Calculated properties

Within GLLB-SC, tetragonal ordered Mg0.5Zn0.5O (P4/mmm) (-2.25% biaxial strain in the (100) plane) is found to have a computed band gap of 3.11 eV. As measured, Mg0.5Zn0.5O (alloy) has a band gap of 4.5 eV (film, metastable solid solution).